Calculated properties

When diffusion of the B interstitial or interstitialcy along the Σ5 (210)[001] symmetric tilt grain boundary in diamond-cubic Si (Q = 0) is calculated with PBEsol (remark: not checked against measurements), the ΔE_seg (reference: same defect in bulk Si, < 0 favors segregation) is -0.61 eV.